Computed values

We ran transition-state theory on rev-vdW-DF2//r2SCAN+rVV10 on the reaction Ru(chd)(CO)3 → Ru(chd)(CO)2* + CO* (Ru(chd)(CO)3 = tricarbonyl(1,3-cyclohexadiene)ruthenium) at a full inhibitor layer of butanethiol (bound by BuSH → C4H9S* + ½ H2; 5.6 per nm²), less one molecule per cell, on bare TiN(100) surface (1.78 nm² cell, gas at 10 Pa) (remark: not checked against measurements; an upper limit; from a constrained structure, not a true saddle; the inhibitors move aside, over an unknown barrier; the reference layer relaxed to a lower form; the true top may be higher; with estimated vibrations) and found that its Arrhenius activation energy of the reaction from the adsorbed state at 250 °C is 2.65 eV, its log10 of the surface reaction rate constant relative to the adsorbed state, k in s⁻¹, T = 250 °C is -14.2 and its log10 of the fraction of impinging molecules that react at 250 °C is -29.1.
When the reaction butanal → C4H7O* + H* (by C-H scission) on clean Mo(110) (1.12 nm² cell, gas at 10 Pa) is calculated with transition-state theory on r2SCAN+rVV10 (remark: this method missed its lab check on sticking probabilities), the Arrhenius activation energy of the reaction from the adsorbed state at 250 °C is 0.19 eV, the lg(A/s⁻¹) for the forward reaction of the adsorbed reactant, T = 250 °C is 13.1, the log10 of the surface reaction rate constant relative to the adsorbed state, k in s⁻¹, T = 250 °C is 11.3, the log10 of the rate constant of the reverse reaction in s⁻¹ at 250 °C is 7.8 and the log10 of the fraction of impinging molecules that react at 250 °C is 0.0.
We ran transition-state theory on r2SCAN+rVV10 on the reaction N-H* + Ru(EtCp)2 → N-Ru(EtCp)* + EtCpH (Ru(EtCp)2 = bis(ethylcyclopentadienyl)ruthenium) at a full inhibitor layer of butanoic acid (bound by nPrCOOH + NH2* → C4H7O2* + NH3; 4.3 per nm²), less one molecule per cell, on a-Si3N4 slab terminated by NH2 (4.3 nm⁻²) and NH (4.3 nm⁻²) (1.16 nm² cell, gas at 10 Pa) (remark: not checked against measurements; an unconfirmed saddle; its edge-sharing tetrahedra may be unusually reactive; one patch of a glass that a learned potential made; the slab has a lower form; with estimated vibrations) and found that its Arrhenius activation energy of the reaction from the adsorbed state at 250 °C is 3.91 eV, its lg(A/s⁻¹) for the forward reaction of the adsorbed reactant, T = 250 °C is 12.9, its log10 of the surface reaction rate constant relative to the adsorbed state, k in s⁻¹, T = 250 °C is -24.7, its log10 of the rate constant of the reverse reaction in s⁻¹ at 250 °C is 2.5 and its log10 of the fraction of impinging molecules that react at 250 °C is -36.4.
When the reaction O-H* + MoCl5 → O-MoCl4* + HCl at a full inhibitor layer of benzotriazole (bound by benzotriazole + OH* → C6H4N3* + H2O; 2.1 per nm²) on amorphous SiO2 film surface with an areal OH density of 4.1/nm² (1.45 nm² cell, gas at 10 Pa) is calculated with transition-state theory on r2SCAN+rVV10 (remark: not checked against measurements; one patch of a glass that a learned potential made; the slab has a lower form; with estimated vibrations), the Arrhenius activation energy of the reaction from the adsorbed state at 400 °C is 0.94 eV, the lg(A/s⁻¹) for the forward reaction of the adsorbed reactant, T = 400 °C is 13.2, the log10 of the surface reaction rate constant relative to the adsorbed state, k in s⁻¹, T = 400 °C is 6.1, the log10 of the rate constant of the reverse reaction in s⁻¹ at 400 °C is 9.9 and the log10 of the fraction of impinging molecules that react at 400 °C is -4.3.
We ran transition-state theory on rev-vdW-DF2//r2SCAN+rVV10 on the reaction [C2H3O2]* + Hf(NMe2)4 → NMe2* + [C2H3O2]Hf(NMe2)3* (Hf(NMe2)4 = tetrakis(dimethylamido)hafnium) at a full inhibitor layer of acetic acid (bound by AcOH + OH* → C2H3O2* + H2O; 5.4 per nm²), less one molecule per cell, on amorphous Al2O3 with 7.2 OH per nm² (1.11 nm² cell, gas at 10 Pa) (remark: not checked against measurements; one patch of a glass that a learned potential made; the reference layer relaxed to a lower form; the slab has a lower form; with estimated vibrations) and found that its Arrhenius activation energy of the reaction from the adsorbed state at 250 °C is 1.86 eV, its log10 of the surface reaction rate constant relative to the adsorbed state, k in s⁻¹, T = 250 °C is -4.8 and its lg(r_f / s⁻¹) per site, reverse reaction excluded, T = 250 °C is -16.0.
When the reaction Mo(NtBu)2(NMe2)2 → Mo(NtBu)2(NMe2)* + NMe2* (Mo(NtBu)2(NMe2)2 = bis(tert-butylimido)bis(dimethylamido)molybdenum) at a full inhibitor layer of acetic acid (bound by AcOH → C2H3O2* + ½ H2; 7.4 per nm²), less one molecule per cell, on bare W(110) (1.48 nm² cell, gas at 10 Pa) is calculated with transition-state theory on optB88-vdW//r2SCAN+rVV10 (remark: not checked against measurements; from a constrained structure, not a true saddle; the inhibitors move aside, over an unknown barrier; with estimated vibrations), the Arrhenius activation energy of the reaction from the adsorbed state at 250 °C is 4.66 eV, the log10 of the surface reaction rate constant relative to the adsorbed state, k in s⁻¹, T = 250 °C is -35.7 and the log10 of the fraction of impinging molecules that react at 250 °C is -48.6.
We ran transition-state theory on rev-vdW-DF2//r2SCAN+rVV10 on the reaction [C4H9S]* + AlCl3 → Cl* + [C4H9S]AlCl2* at a full inhibitor layer of butanethiol (bound by BuSH → C4H9S* + ½ H2; 5.7 per nm²), less one molecule per cell, on clean Ru(0001) (1.57 nm² cell, gas at 10 Pa) (remark: not checked against measurements; a higher saddle may lie on the way; an unconfirmed saddle; with estimated vibrations) and found that its Arrhenius activation energy of the reaction from the adsorbed state at 250 °C is 0.72 eV, its log10 of the surface reaction rate constant relative to the adsorbed state, k in s⁻¹, T = 250 °C is 6.2, its log10 of the rate constant of the reverse reaction in s⁻¹ at 250 °C is 12.6 and its lg(r_f / s⁻¹) per site, reverse reaction excluded, T = 250 °C is 4.3.
We ran transition-state theory on optB88-vdW//r2SCAN+rVV10 on the reaction C2H5* + H2 → C2H6 + H* at a full inhibitor layer of iodoethane (bound by EtI → C2H5* + I*; 2.7 per nm²) on clean Cu(111) (1.48 nm² cell, gas at 10 Pa) (remark: r2SCAN+rVV10 missed its lab check on layers' densities and losses) and found that its Arrhenius activation energy of the reaction from the adsorbed state at 250 °C is 0.75 eV, its log10 of the surface reaction rate constant relative to the adsorbed state, k in s⁻¹, T = 250 °C is 2.7, its log10 of the rate constant of the reverse reaction in s⁻¹ at 250 °C is -6.8, its E_a for desorption of the gaseous product (Arrhenius, 250 °C) is 0.31 eV, its log10 of the first-order rate constant for desorption of the gaseous product in s⁻¹ at 250 °C is 10.7 and its log10 of the fraction of impinging molecules that react at 250 °C is -9.3.